Calculated properties

With HSE06, we obtain for C₂GePb₂Sn (#156) a cell volume per atom of 21.8 Å³/atom.

Calculations on KScSe2 (R-3m) with mBEEF yield a formation energy per atom of -1.80 eV atom⁻¹.